[DFT (r2SCAN)] Sr2Re6S11 [R-3c]: density = 7.17 g/cc, decomposition energy (negative if stable) = -22 meV per atom, cohesion energy = 5.30 eV atom⁻¹
[PBE+U] orthorhombic BaNiO2 (barium nickel oxide) [Cmcm, #63]: density = 5.85 g/cc
[r2SCAN+U] trirutile CoTa2O6: bulk modulus K = 207 GPa
[DFT (r2SCAN)] tetragonal Li3Ni3Ge2 (lithium nickel germanide) [P-4m2, #115]: magnetic moment = 0.0 μB per atom
[hybrid DFT (HSE06)] eldfellite (NaFe(SO4)2): HSE06 band gap reduction on ferromagnetic spin alignment = 0.21 eV, FM-state bandgap (HSE06) = 3.29 eV
[DFT (r2SCAN)] hexagonal Tm-Lu-Au-Bi compound Tm3Lu3AuBi2 [P-62m, #189] (remark: 4f moments left out): absolute spin polarisation at the Fermi level = 20 %, energy advantage of parallel spin alignment over the best alternative arrangement = 12 meV per magnetic atom
[DFT (r2SCAN)] tetragonal Tl2HgHfTe4 (thallium mercury hafnium telluride) [I-42m, #121]: calculated bandgap = 1.3 eV
[r2SCAN+rVV10] tetragonal Cs2BaCl4 (cesium barium chloride) [I-42d, #122]: density = 3.86 g/cc, decomposition energy (negative if stable) = 31 meV per atom, cohesion energy = 3.90 eV atom⁻¹; vs observed: Cs2BaCl4 (I-43d): density 3.75 g/cm³ (Eu-doped)
[DFT (r2SCAN)] rhombohedral Fe5Si3 (iron silicide) [R-3m, #166]: max. atomic moment = 2.87 Bohr magnetons, saturation magnetization = 0.00 T, absolute spin polarisation at the Fermi level = 0.0 %, energy advantage of parallel spin alignment over the best alternative arrangement = -21 meV per magnetic atom; vs observed: Fe5Si3 (D8_8 (Mn5Si3 type), P63/mcm): ordered moment 1.55 μB (for Fe, 0 K, 6g site); Fe5Si3 (P63/mcm): saturation magnetisation 0.75 T
[r2SCAN+U] trigonal TiVF6 (titanium vanadium fluoride) [P312, #149]: calculated minimum direct energy gap = 0.76 eV
[HSEsol] tetragonal AgMg2InTe4 (silver magnesium indium telluride) [I-4, #82]: calculated bandgap = 1.9 eV
[r2SCAN+U] rhombohedral Li2OsVO6 (lithium osmium vanadium oxide) [R3, #146]: density = 6.13 g/cc, decomposition energy (negative if stable) = 67 meV per atom
[DFT (r2SCAN)] Li5PSe [P4/mmm]: magnetic moment = 0.0 μB per atom
[r2SCAN+U+rVV10] monoclinic K2NiMnCl6 (potassium nickel manganese chloride) [P21/c, #14]: calculated minimum direct energy gap = 2.68 eV
[DFT-PBE] hexagonal V3Fe3B2C [P-62m, #189]: max. atomic moment = 0.93 Bohr magnetons, saturation magnetization = 0.11 T, absolute spin polarisation at the Fermi level = 15 %, energy advantage of parallel spin alignment over the best alternative arrangement = -19 meV per magnetic atom
[r2SCAN+rVV10] trigonal K2NiCl6 (potassium nickel chloride) [P-3m1, #164]: ΔEf = -1.4 eV atom⁻¹